We ran MS2 on a sheet of TlF and found that its ionization potential is 5.85 eV.

We ran TPSS on an Al-on-Zn substitution (AlZn) in Be$_4$PdZn (F$\bar{4}$3m) (1 in 4) and found that its density of states within about 0.4 eV of the Fermi level is 0.145 states/eV per atom.

We ran WC on WC-type NbN and found that its density of states within about 0.2 eV of the Fermi level is 0.118 states/eV per atom.

When BaCaTi$_2$O$_6$ (Cm) is calculated with HSEsol, the calculated band gap is 3.48 eV.